First-principles data

At the r2SCAN+rVV10 shifted to the HSE06 gap level, C14H20Cl2N4O4 [P-1, #2] shows a principal index of refraction at λ = 589 nm with vibration direction 22° from c of 1.51, a refractive index at 589 nm in a direction 18° from the a axis of 1.81 and a 589 nm refractive index along an indicatrix axis inclined at 28° to b of 2.13.